Task: estimate the MACE-MPA-0 (machine-learned potential) result for cubic GeLiLuNi (#216).
Answer: incompressibility 105 GPa

Q: What does PBEsol+DMFT give for hexagonal CoGeMn (#194) (ε_[11-20] = -2.25%, uniaxial)?
A: The largest persistent d-electron local moment in the paramagnet is 2.714 μB and the largest instantaneous d-shell magnetic moment is 3.067 μB.